Calculated properties

formula; space group; case; functional; remark; result
β-Si3N4(0001) with NH2 and NH coverages of 6.0 and 6.0 nm⁻²; -; band of the antisymmetric Si-N stretch of NH bonded to two Si (one mode per cell) at the reacting site before the step N-H* + Hf(OMe)4 → N-Hf(OMe)3* + MeOH, cell area 1.5 nm²; r2SCAN+rVV10; less sure, as it couples to atoms that were held; band composition (share of the assigned motion) 62 %
substitutional N on the O site in amorphous Ga-Zn-O (Ga:Zn = 1:1); -; O site with d(O–Ga) = 1.80 Å and d(O–Zn) = 1.85, 1.96 Å in the defect-free cell; HSE06 (relaxed in HSE06); "a learned potential made the glass; not checked against measurements, and a related check on crystals missed; one site in one model"; "reaction energy ΔE for V_O (charge 0) + ½N2 → filled site (charge -1) with E_F at the conduction band minimum (negative if favourable) 0.40 eV; reaction energy ΔE for V_O (charge +2) + ½N2 → filled site (charge -1) with E_F at the conduction band minimum (negative if favourable) -1.25 eV"
m-HfO2; -; complex of H at an interstitial site and F at the O position, lowest-energy configuration for each charge state; HSE06; "the pair may not be bound; not checked against measurements"; "defect level E(+2/0) − E_v, hydrostatic strain with ΔV/V₀ = -1.5% 3.783 eV; defect level E(+2/0) − E_v, hydrostatic strain with ΔV/V₀ = +1.5% 3.781 eV; defect level E(+2/0) − E_v, (001) biaxial strain of +2% 3.761 eV; thermodynamic transition level ε(+2/0) relative to the valence band maximum, uniaxial stress along [100] giving -1% strain 3.809 eV; thermodynamic transition level ε(+2/0) relative to the valence band maximum, uniaxial stress along [100] giving +1% strain 3.739 eV"
the gas-phase oxidative addition RhCl(CO)2 + NH3 → RhH(NH2)Cl(CO)2; -; -; transition-state theory with Eckart tunneling on r2SCAN-D4//ωB97X-D3(BJ); "the same calculation in ωB97M-V missed its lab check on rates; may be far slower at low pressure; the pair may be trapped as a complex"; "log₁₀[k_∞(100 °C)/(cm³ molec⁻¹ s⁻¹)] -18.3; log₁₀[k_∞(200 °C)/(cm³ molec⁻¹ s⁻¹)] -17.4; log₁₀[k_∞(300 °C)/(cm³ molec⁻¹ s⁻¹)] -16.7; log₁₀[k_∞(400 °C)/(cm³ molec⁻¹ s⁻¹)] -16.1"
F-43m SiGe containing 2.2×10²⁰ cm⁻³ of B_Ge defects (0.926% of Ge sites); -; ordered alloy phase, periodic dopants in the neutral charge state, undoped r2SCAN lattice vectors, spin-orbit effects omitted; r2SCAN; not checked against measurements; free-hole count per dopant 1
Ir; Fm-3m; sheared along [11-2] on the (111) plane with hydrostatic pressure held at 8 GPa, remaining stresses relaxed, stress and strain referenced to the hydrostatically compressed crystal; r2SCAN; past the first instability in r2SCAN; effective elastic constant of the slowest sound wave at shear strain γ = 12.2% 64.7 GPa
W self-diffusion in bulk bcc W; -; -; RPBE; the same calculation in r2SCAN missed its lab check; total activation energy for diffusion 4.87 eV
Ca5Pb3; P63/mcm; relaxed using the r2SCAN functional; r2SCAN + Boltzmann transport with a constant mean free path; "this method missed its lab check; so anisotropic that a polycrystal's value can lie far from the mean"; "ordinary R_H at 295 K (H ∥ a, low-field limit, negative if electron-like) -1.78 ×10⁻¹⁰ m³/C; R_H (ordinary, B → 0, B ∥ c, T = 295 K, negative if electron-like) -32.8 ×10⁻¹⁰ m³/C; direction-averaged ordinary low-field Hall coefficient R_H at 295 K (negative for electrons) -12.1 ×10⁻¹⁰ m³/C"
c-[C(CHCH2)CHCHCHCH]* + O* → c-[C(CHCH)CHCHCHCH]* + OH* on Rh(211); -; -; RPBE//rev-vdW-DF2; -; activation energy relative to the separately adsorbed reactants 1.48 eV
gaseous SiMe(SiH3); -; name: methyl(silyl)silicon; ωB97M-V//ωB97X-D3(BJ); -; "silicon 3p content of the orbital containing the added electron in the relaxed negative ion 89 %; hydrogen 1s content of the orbital containing the added electron in the relaxed negative ion 9 %; r.m.s. radius of the attached electron's orbital in the geometry-optimised anion 2.0 Å"
reaction SiCl* + H* → HCl* + Si* on Si-terminated hexagonal MoSi2(10-11); -; -; rev-vdW-DF2; this method missed its lab check; activation energy relative to the separately adsorbed reactants 1.74 eV
Ce-doped monoclinic ZrO2 (P21/c) with 6.25% of cation sites substituted; -; lattice-matched to the polar phase's (001) plane under +2% biaxial strain, own minimum-energy orientation, cation disorder from a single Zr30Ce2O64 SQS; r2SCAN+rVV10; -; "mass density ρ 5.861 g/cm^3; effective phonon frequency of the polar modes 341 cm^-1"